We ran r²SCAN-D4/SMD//B3LYP-D4 on Si–H bond scission by HF(aq) in the SiH(SiH3)2–H cluster model of Si (1 M etchant, no further explicit water, direct path not via an adduct) (remark: this method missed its lab check) and found that its G(reactant complex) − G(separated reactants) at 25 °C is 19.4 kJ mol⁻¹, its ΔG‡ vs. separated reactants (Si–F formation, Si–H cleavage, H transfer, 25 °C) is 157.4 kJ mol⁻¹ and its Gibbs energy ΔG of the post-reactive complex relative to the reactants at infinite separation (25 °C) is -64.2 kJ mol⁻¹. We ran ωB97M-V/C-PCM//B3LYP-D4 on the aqueous cleavage of the Si-N bond of SiF3-N(SiH3)2 (a cluster model of silicon nitride) by H3PO4 (2 further explicit waters, etchant at 1 mol/L, associative path) (remark: this method missed its lab check) and found that its G(reactant complex) − G(separated reactants) at 25 °C is 30.3 kJ mol⁻¹, its relative Gibbs energy of TS1 (Si-O formation, 25 °C, separated reactants taken as zero) is 37.1 kJ mol⁻¹, its G(first intermediate, adduct) − G(separated reactants) at 25 °C is 31.2 kJ mol⁻¹, its Gibbs energy ΔG of the 2nd intermediate (addition complex) relative to the infinitely separated reactants at 25 °C is 27.1 kJ mol⁻¹, its G_rel of the 3rd TS (2 H transfers, T = 25 °C, separated reactants as reference) is 32.2 kJ mol⁻¹ and its Int3 adduct free energy vs. free reactants (25 °C) is 13.9 kJ mol⁻¹. When the Si–C cleavage reaction Si(OH)F2–CH3 + H2O in aqueous solution (ethylenediamine-assisted, cluster model of low-k OSG) (1 M etchant, 3 more waters treated explicitly, associative channel) is calculated with PBE0-D3(BJ)/SMD//B3LYP-D4 (remark: this method missed its lab check), the G(reactant complex) − G(separated reactants) at 25 °C is -7.2 kJ mol⁻¹, the ΔG‡(TS1) relative to separated reactants (Si–O formation + 2 H transfers, 25 °C) is 36.7 kJ mol⁻¹, the ΔG of the adduct intermediate with respect to the separate reactants at 25 °C is -1.6 kJ mol⁻¹, the Gibbs energy at 25 °C of the second transition state, where the Si–C bond is cleaved and hydrogen is transferred, referenced to infinitely separated reactants is 137.0 kJ mol⁻¹ and the Gibbs energy ΔG of the post-reactive complex relative to the reactants at infinite separation (25 °C) is -87.1 kJ mol⁻¹. We ran DLPNO-CCSD(T)/CBS//B3LYP-D4 plus ωB97M-V/SMD solvation on hydrolysis of the Si–N bond in the silicon nitride cluster model SiF3-NHSiH3 by water in aqueous solution (associative reaction in pure water with 2 more waters included explicitly) (remark: this method missed its lab check) and found that its G(reactant complex) − G(separated reactants) at 25 °C is 24.6 kJ mol⁻¹, its relative Gibbs energy of TS1 (Si-O formation, 25 °C, separated reactants taken as zero) is 28.3 kJ mol⁻¹, its G(first intermediate, adduct) − G(separated reactants) at 25 °C is 16.5 kJ mol⁻¹, its Gibbs free energy of TS2 (Si–O bond formation) relative to the separated reactants at 25 °C is 53.0 kJ mol⁻¹, its Gibbs energy ΔG of the 2nd intermediate (addition complex) relative to the infinitely separated reactants at 25 °C is 53.7 kJ mol⁻¹ and its ΔG(isolated reactants → TS3) at 25 °C with Si-O bond breaking and H transfer in TS3 is 52.4 kJ mol⁻¹. When the aqueous cleavage of the Ge-Ge bond of Ge(GeH3)3-GeH3 (a cluster model of germanium) by HF2⁻ with NH4⁺ (3 further explicit waters, etchant at 1 mol/L, its parts already together, direct path with no adduct) is calculated with ωB97M-V/C-PCM//B3LYP-D4 (remark: this method missed its lab check), the G(reactant complex) − G(separated reactants) at 25 °C is 52.2 kJ mol⁻¹, the ΔG(TS) relative to separated reactants (Ge–F formation, Ge–Ge scission, H transfer, 25 °C) is 177.2 kJ mol⁻¹ and the Gibbs energy ΔG of the post-reactive complex relative to the reactants at infinite separation (25 °C) is 85.6 kJ mol⁻¹. We ran r²SCAN-D4/SMD//B3LYP-D4 on the aqueous reaction of water with the SiO2 model cluster Si(OSiH3)F2-OSiH3 that breaks the Si–O bond (microsolvated with 1 extra H2O, in neat H2O, associative (via adduct)) (remark: this method missed its lab check) and found that its G(reactant complex) − G(separated reactants) at 25 °C is 19.0 kJ mol⁻¹, its relative Gibbs energy of TS1 (Si-O formation, 25 °C, separated reactants taken as zero) is 33.5 kJ mol⁻¹, its G(first intermediate, adduct) − G(separated reactants) at 25 °C is 28.3 kJ mol⁻¹, its ΔG(separated reactants → TS2) at 25 °C with 2 H transfers in TS2 is 60.3 kJ mol⁻¹, its Gibbs energy ΔG of the 2nd intermediate (addition complex) relative to the infinitely separated reactants at 25 °C is 41.0 kJ mol⁻¹ and its relative Gibbs energy of TS3 (Si-O scission, 25 °C, separated reactants = 0) is 42.8 kJ mol⁻¹. We ran r²SCAN-D4/SMD//B3LYP-D4 on the HCl-assisted oxidation by H2O2 in water of the Si-Ge bond in a Si(OH)3-GeH3 cluster representing SiGe (1 mol dm⁻³ preassociated etchant, 3 further water molecules treated explicitly, oxidation in more than one elementary step) (remark: this method missed its lab check) and found that its G(reactant complex) − G(separated reactants) at 25 °C is 9.9 kJ mol⁻¹, its ΔG‡(TS1) relative to separated reactants (Si–O formation + 2 H transfers, 25 °C) is 50.9 kJ mol⁻¹, its ΔG of the adduct intermediate with respect to the separate reactants at 25 °C is 46.6 kJ mol⁻¹, its relative free energy ΔG of transition state 2 (H transfer accompanying Ge–O formation and rupture of Si–Ge and O–O) at 25 °C with the separated reactants taken as zero is 42.1 kJ mol⁻¹ and its Gibbs energy ΔG of the post-reactive complex relative to the reactants at infinite separation (25 °C) is -466.7 kJ mol⁻¹. When the aqueous cleavage of the Ge-Ge bond of GeH(GeH3)(OH)-GeH3 (a cluster model of germanium) by OH⁻ with N(CH3)4⁺ (3 further explicit waters, etchant at 1 mol/L, its parts already together, associative path) is calculated with r²SCAN-D4/SMD//B3LYP-D4 (remark: this method missed its lab check), the G(reactant complex) − G(separated reactants) at 25 °C is 3.1 kJ mol⁻¹, the free energy of TS1 (Ge–O formation with H transfer) relative to the isolated reactants at 25 °C is 32.6 kJ mol⁻¹, the G(first intermediate, adduct) − G(separated reactants) at 25 °C is 26.6 kJ mol⁻¹, the G_rel of intermediate 2 after bond scission and attachment of a new group to the center (25 °C, reference: separated reactants) is 46.3 kJ mol⁻¹, the relative Gibbs energy of the third transition state (hydrogen transfer, 25 °C, separated reactants = 0) is 55.8 kJ mol⁻¹ and the Gibbs energy ΔG of the post-reactive complex relative to the reactants at infinite separation (25 °C) is 4.8 kJ mol⁻¹. We ran ωB97M-V/SMD//B3LYP-D4 on the aqueous reaction between the OH⁻ anion and Si(OH)3-F that breaks the Si–F bond (no further explicit waters, etchant at 1 mol/L, associative path) (remark: this method missed its lab check; with so few waters the separated reactants lie too high, so the etchant seems too reactive) and found that its G(reactant complex) − G(separated reactants) at 25 °C is -66.8 kJ mol⁻¹, its free energy of TS1 (Si–O formation with H transfer) relative to the isolated reactants at 25 °C is -10.3 kJ mol⁻¹, its ΔG of the adduct intermediate with respect to the separate reactants at 25 °C is -73.0 kJ mol⁻¹, its Gibbs free energy of TS2 (Si–F bond cleavage) relative to the separated reactants at 25 °C is -49.9 kJ mol⁻¹ and its Gibbs energy ΔG of the post-reactive complex relative to the reactants at infinite separation (25 °C) is -63.8 kJ mol⁻¹. We ran LC-ωPBE-D3(BJ)/SMD//B3LYP-D4 on aqueous etching of the Si-Si bond of an edge SiH2-Si on a ten-atom silicon cage capped with H (a cluster model of a (100) silicon face) by neutral HF with H3O⁺ (3 additional explicit water molecules, 1 M preassociated etchant, direct pathway without adduct formation) (remark: this method missed its lab check) and found that its G(reactant complex) − G(separated reactants) at 25 °C is 25.6 kJ mol⁻¹, its G(TS) − G(separated reactants) at 25 °C for forming Si-F, breaking Si-Si and transferring 4 H is 144.7 kJ mol⁻¹ and its Gibbs energy ΔG of the post-reactive complex relative to the reactants at infinite separation (25 °C) is -19.3 kJ mol⁻¹. When the cleavage of the Al–O bond by HBr in water for the Al(OH)2(H2O)-OAl(OH)2(H2O) cluster model of Al2O3 (3 additional explicit water molecules, 1 M preassociated etchant, direct pathway without adduct formation) is calculated with ωB97M-V/SMD//B3LYP-D4 (remark: this method missed its lab check; includes the metal's uptake of water; the metal may hold too few waters; forms with a further bridge, which can be much lower, were left out), the G(reactant complex) − G(separated reactants) at 25 °C is -50.8 kJ mol⁻¹ and the Gibbs energy ΔG of the post-reactive complex relative to the reactants at infinite separation (25 °C) is -17.5 kJ mol⁻¹. When the Ge-N bond-breaking reaction in wet etching of an oxidized germanium nitride surface (modeled as the cluster GeF3-NH2) by aqueous OH⁻ (1 M etchant, 3 more waters treated explicitly, associative channel) is calculated with DLPNO-CCSD(T)/CBS//B3LYP-D4 plus ωB97M-V/SMD solvation (remark: this method missed its lab check), the G(reactant complex) − G(separated reactants) at 25 °C is 27.0 kJ mol⁻¹, the free energy of TS1 (Ge–O formation with H transfer) relative to the isolated reactants at 25 °C is 38.8 kJ mol⁻¹, the G(first intermediate, adduct) − G(separated reactants) at 25 °C is -87.6 kJ mol⁻¹, the Gibbs energy ΔG of the 2nd intermediate (addition complex) relative to the infinitely separated reactants at 25 °C is -46.5 kJ mol⁻¹, the G_rel of the 3rd TS (2 H transfers, T = 25 °C, separated reactants as reference) is -41.8 kJ mol⁻¹ and the Int3 adduct free energy vs. free reactants (25 °C) is -115.0 kJ mol⁻¹. We ran ωB97M-V/SMD//B3LYP-D4 on the aqueous-phase scission of the Si-O linkage by HF with H3O⁺ in the Si(OSiH3)2(CH3)-OSiH3 cluster representing a low-κ organosilicate dielectric (3 more waters included explicitly, 1 mol dm⁻³ etchant with its components already associated, proceeds associatively) (remark: this method missed its lab check) and found that its G(reactant complex) − G(separated reactants) at 25 °C is 32.6 kJ mol⁻¹, its ΔG‡(TS1) relative to separated reactants (Si–F formation + 2 H transfers, 25 °C) is 85.3 kJ mol⁻¹, its G(first intermediate, adduct) − G(separated reactants) at 25 °C is 83.6 kJ mol⁻¹, its Gibbs energy ΔG of the 2nd intermediate (addition complex) relative to the infinitely separated reactants at 25 °C is 56.3 kJ mol⁻¹ and its Gibbs energy ΔG of the post-reactive complex relative to the reactants at infinite separation (25 °C) is 21.7 kJ mol⁻¹. When the cleavage of the Y–O bond by HCl in water for the Y(OH)F(H2O)-OY(OH)2(H2O) cluster model of Y2O3 (1 M pre-complexed etchant, +3 explicit H2O, new metal-ligand bond forms first) is calculated with PBE0-D3(BJ)/SMD//B3LYP-D4 (remark: this method missed its lab check; includes the metal's uptake of water; the metal may hold too few waters; forms with a further bridge, which can be much lower, were left out), the G(reactant complex) − G(separated reactants) at 25 °C is -124.7 kJ mol⁻¹ and the relative Gibbs energy of TS1 (Y-Cl formation, 25 °C, separated reactants taken as zero) is -101.2 kJ mol⁻¹. When the H3PO4-assisted Si-O hydrolysis step in aqueous etching of SiGe (modeled by the SiH(GeH3)2-OH cluster) (1 M etchant, 3 more waters treated explicitly, associative channel) is calculated with r²SCAN-D4/SMD//B3LYP-D4 (remark: this method missed its lab check), the G(reactant complex) − G(separated reactants) at 25 °C is 13.8 kJ mol⁻¹, the ΔG‡(TS1) relative to separated reactants (Si–O formation + 2 H transfers, 25 °C) is 64.2 kJ mol⁻¹, the ΔG of the adduct intermediate with respect to the separate reactants at 25 °C is 70.0 kJ mol⁻¹ and the Gibbs energy ΔG of the post-reactive complex relative to the reactants at infinite separation (25 °C) is 18.8 kJ mol⁻¹. We ran r²SCAN-D4/SMD//B3LYP-D4 on the aqueous cleavage of the Si-O bond of Si(OH)F2-OSiH3 (a cluster model of SiO2) by acid hydrolysis with H3O⁺ (6 further explicit waters, etchant at 1 mol/L, associative path) (remark: this method missed its lab check; probably too high, as the hydronium must stay beside the bond) and found that its G(reactant complex) − G(separated reactants) at 25 °C is 15.4 kJ mol⁻¹, its relative Gibbs energy of TS1 (Si-O formation, 25 °C, separated reactants taken as zero) is 44.1 kJ mol⁻¹, its G(first intermediate, adduct) − G(separated reactants) at 25 °C is 26.8 kJ mol⁻¹, its Gibbs free energy change from the isolated reactants to the second transition state (hydrogen transfer) at 25 °C is 30.2 kJ mol⁻¹, its Gibbs energy ΔG of the 2nd intermediate (addition complex) relative to the infinitely separated reactants at 25 °C is 25.6 kJ mol⁻¹ and its relative Gibbs energy of the third transition state (hydrogen transfer, 25 °C, separated reactants = 0) is 47.1 kJ mol⁻¹.